Computed values

According to B3LYP-D4/C-PCM, TS1 for Si–O cleavage by H3PO4 in the SiO2 cluster model Si(OSiH3)(OH)2-OSiH3 in aqueous solution (1 further explicit water, etchant at 1 mol/L, associative path; at this point: Si-O forms) has a Si-O distance (bond to the leaving group) of 1.680 Å, a magnitude of the imaginary frequency of 86 cm-1, a Si-O distance (forming bond) of 2.157 Å and an angle between the forming bond and the bond to the leaving group of 179 degrees. According to B3LYP-D4/C-PCM, the second transition state in the aqueous cleavage of the Si-O bond of Si(CH3)(OH)2-OSiH3 (a cluster model of a low-k organosilicate) by water (helped by F⁻) (3 further explicit waters, etchant at 1 mol/L, associative path; at this point: Si-O breaks and H transfer) has a Si-O distance (bond to the leaving group) of 2.052 Å. At the B3LYP-D4/C-PCM level, the first transition state in the aqueous cleavage of the Si-O bond of Si(OH)3-OAl(OH)2(H2O) (a cluster model of a silicate of Al) by HF (3 further explicit waters, etchant at 1 mol/L, associative path; at this point: Si-F forms) shows a Si-O distance (bond to the leaving group) of 1.614 Å, a magnitude of the imaginary frequency of 140 cm-1, a Si-F distance (forming bond) of 2.056 Å and an angle between the forming bond and the bond to the leaving group of 88 degrees. At the ωB97X-D3(BJ) level, the product complex of the gas-phase ligand exchange Cu(P(CH3)3)(acac) + SiH2Cl2 → Cu(P(CH3)3)Cl + SiH2ClOC(CH3)(CHC(CH3)(O)) (singlet; acac: acetylacetonate) shows a Si-O distance (bond that the reaction forms) of 1.72 Å and a Si-O Mayer bond order (bond that the reaction forms) of 1.50.